First-principles data

Within harmonic transition-state theory on optB88-vdW//rev-vdW-DF2, the reaction Ru(dmbd)(CO)3* → Ru(CO)3* + dmbd* on Ru(10-15) precovered with 5.9 O per nm² (1.69 nm² cell, dmbd: 2,3-dimethylbutadiene) (remark: the same calculation in rev-vdW-DF2 missed its lab check on clean surfaces' barriers; the layer rearranges into a higher form than its reference, and a lower one may exist; the search may have missed a lower arrangement of the layer; a lower path, on which other bonds change too, may exist; DFT didn't follow the whole path; may be too fast, as any rise to the separated fragments isn't counted) is found to have a log10 k<sub>f</sub>(200 °C) in s⁻¹ of 4.5, a log10 k<sub>f</sub>(300 °C) in s⁻¹ of 6.3, a log10 k<sub>f</sub>(400 °C) in s⁻¹ of 7.6 and a log10 of the reactive sticking coefficient at 300 °C, neglecting site blocking by the layer of 0.0.